First-principles data

monoclinic hafnium dioxide [P21/c, no. 14], C–Y complex (C_O–Y_Hf), charge 0, spin 1/2, on the O site with 3 Hf at a mean 2.08 Å, about C1 symmetry, nucleus: Hf with 7 O at 2.05 to 2.22 Å, 3.09 Å from the atom with the most spin by hybrid DFT (HSE06) (remark: the isotropic part lacks core polarization) → smallest-magnitude principal value of the ¹⁷⁷Hf hyperfine tensor 11.1 MHz, ¹⁷⁷Hf A-tensor eigenvalue of intermediate magnitude 11.4 MHz, largest-magnitude principal value of the ¹⁷⁷Hf hyperfine tensor 13.7 MHz
ordered Hf0.5Zr0.5O2 [Pc, no. 7], Ga–Sc complex (Ga_Hf–Sc_Hf), polar orthorhombic phase, Hf and Zr in alternate (001) planes, charge -1, spin 1/2, about C1 symmetry, nucleus: Hf with 7 O at 2.03 to 2.26 Å, 3.75 Å from the atom with the most spin by hybrid DFT (HSE06) (remark: this charge is never the stable one; the isotropic part lacks core polarization) → smallest-magnitude principal value of the ¹⁷⁷Hf hyperfine tensor -3.15 MHz, ¹⁷⁷Hf A-tensor eigenvalue of intermediate magnitude -3.42 MHz, largest-magnitude principal value of the ¹⁷⁷Hf hyperfine tensor -3.48 MHz